Calculated properties

| Formula | System | Functional | Calculated thin-slab Eg including surface states prior to reaction [eV] | Calculated post-reaction bandgap of the thin slab with surface states included and any volatile product desorbed [eV] |
|---|---|---|---|---|
| hydroxylated α-Al2O3(0001), with 15.3 bridging OH per nm² | reaction O-H* + YCp3 → O-Y(C5H5)2* + CpH (first ligand exchange), 1.37 nm² cell | r²SCAN+rVV10 | 4.97 | 3.26 |